ordered LiGaS1.5Se0.5 (space group C2, no. 5) | r2SCAN | mean clamped-ion dielectric constant 4.769 | orientationally averaged refractive index in the long-wavelength limit 2.184
Pt3Pd (space group Pm-3m, no. 221) | PBEsol | cell volume per atom 14.9 Å3/atom
InGa2PAs2 (space group Cm, no. 8) | PET-OMat-S (machine-learned potential) | lowest zone-center optical phonon frequency (negative if imaginary) 59.72 cm⁻¹ | directionally averaged lattice thermal conductivity κ_L at 300 K 16.74 W/m·K | Tr(κ_L)/3 at 300 K with zero isotopic mass variance 16.86 W/m·K
HfPdCuGa2 (space group I-4m2, no. 119), at the lattice parameters of HfPdCuSi2 | PET-OMat-S (machine-learned potential) (remark: without LO-TO splitting) | ω_max(Γ) 343 cm⁻¹
CsCdTlCl6 (space group P312) | r2SCAN | lowest zone-center optical phonon frequency (negative if imaginary) 44.62 cm⁻¹ | mean clamped-ion dielectric constant 2.759 | orientationally averaged refractive index in the long-wavelength limit 1.661
MoZn2Ga (space group P4/mmm, no. 123) | BLYP | average DOS within approximately ±0.2 eV of the Fermi level 0.773 states/eV per atom | ⟨v_F⟩ 2.825 10⁵ m/s
ScHfRuCo (space group F-43m) | r2SCAN | λ_e-ph 0.065 | 300 K electron mean free path 43.45 nm
W3TiC4 (space group Pmm2, no. 25) | r2SCAN | density ρ 12.84 g/cc | avg. NN distance r_NN 2.178 Å | cell parameter a 2.923 Å | b lattice parameter 5.627 Å | c-axis lattice parameter 5.092 Å | average Ti-site bond length (6 nearest neighbors) 2.228 Å
In4SOTe4 (space group Imm2, no. 44) | HISS (remark: doubtful: it includes the strain energy of another functional's geometry) | mixing enthalpy with respect to I41md In2STe2 and I41md In2OTe2 0.518 meV per atom
Bi2Ge2O7 (space group C2/m, no. 12), P = 12 GPa | LDA | cell volume per atom 11.8 Å3/atom
CsInS2 (space group R-3m, no. 166) | PBEsol | static dielectric constant κ 14.1
SnClI (space group Pnma, no. 62) | GW (G0W0 from r²SCAN) | calculated band gap E_g 3.56 eV
Sr3Ti2SnO9 (space group P-3m1, no. 164) | PBEsol | electron effective mass 1.16 m₀
Zr6PtPd (space group Pm-3, no. 200) | WC | average DOS within approximately ±0.2 eV of the Fermi level 1.207 states/eV per atom
Ta2Pd (space group P4/nmm, no. 129), P = 2 GPa | r²SCAN+rVV10+SOC | calculated band gap E_g 0.00 eV
InGa5As6 (space group P31m, no. 157) | optB88-vdW (remark: doubtful: it includes the strain energy of another functional's geometry) | mixing enthalpy with respect to P63mc InAs and P63mc GaAs 6.183 meV per atom
InAlBP3 (space group Pmn21) | B1WC | calculated band gap E_g 1.31 eV
MgIn2GeN4 (space group I-42m), on the lattice of MgIn2SnN4 | HSE12 | lowest zone-center optical phonon frequency (negative if imaginary) 140.2 cm⁻¹
ordered Cd0.2Zn0.8S0.4Te0.6 (space group R3m, no. 160), biaxial ε_∥ = +1.6%, (10-10) plane | Stillinger-Weber (force field) | strain-induced change in total energy 4.762 meV per atom | average in-plane stress (tensile positive) 1.797 GPa
ordered TiS0.5Se0.5Te (space group P3m1, no. 156) | PBEsol+DMFT | long-time d-shell moment in the paramagnet (maximum over sites) 0.189 μB | largest instantaneous d-shell magnetic moment 1.567 μB | effective mass enhancement 1.143
AgLaZnIn2 (space group I4mm, no. 107), at the lattice parameters of MgLaZnIn2 | r2SCAN | bulk resistivity at room temperature 24.5 μΩ cm
RbAuC2 (space group P4/mmm, no. 123) | r2SCAN | heat of formation 0.06 eV/atom
ordered Ag2ZrSe1.5S1.5 (space group Cm, no. 8) | PBEsol | electron effective mass 1.06 m₀
TaSi (space group Cmcm, no. 63) | HSE06 | cell volume per atom 15.1 Å3/atom